At the GW (G0W0@r2SCAN) level, tetragonal sodium palladium hydride Na2PdH4 (#139) shows a theoretical VBM–CBM gap of 4.3 eV. According to r2SCAN+rVV10, tetragonal Mg-Co-Ga compound MgCoGa2 (#139) has an E_form of -0.1 eV atom⁻¹. According to r2SCAN meta-GGA, tetragonal lithium calcium oxide LiCaO (#129) has a ρ of 2.26 g/cm³, a formation energy with respect to competing phases of 62 meV atom⁻¹, a cohesion energy of 4.25 eV atom⁻¹ and a DOS at E_F of 0.15 per eV per atom. According to r2SCAN+rVV10, orthorhombic calcium orthoplumbate (#55) (temperature: 300) has a lattice thermal conductivity along the c axis at room temperature (BTE, r2SCAN) of 12.74 W/(m K). At the r2SCAN meta-GGA level, monoclinic Be2Mn2Al3Rh5Se16(001) (#3) shows a γ_surf of 0.6 J m-2. According to DFT (PBEsol), cubic Hf-Ti-Tc compound Hf2TiTc (#225) has an E_form of -0.1 eV atom⁻¹. According to r2SCAN meta-GGA, HoPdGa (Pnma) has a bulk elastic modulus of 107 GPa. According to DFT (PBEsol), triclinic cesium silver aluminum oxide Cs3AgAl4O8 (#2) has a shear modulus of elasticity of 10 GPa and a modulus of elasticity in tension of 26 GPa.